First-principles data

1. Mo6C5 (space group C2/m), (110) surface, 4.4 Å film: r²SCAN+SOC (remark: doubtful: it includes the strain energy of another functional's geometry) surface energy per unit area 2.27 J/m^2